Computed values

Q: What does optB88-vdW//rev-vdW-DF2 give for Al(CH3)2Cl adsorbed on Al-terminated γ-TiAl(110) precovered with 3.7 CH3CH(CH3)O per nm² (1.37 nm² surface supercell) (remark: the same calculation in rev-vdW-DF2 missed its lab check on clean surfaces; an adsorbed state may be short-lived; the search may have missed a lower arrangement of the layer)?
A: The adsorption energy (negative if bound) is -0.64 eV.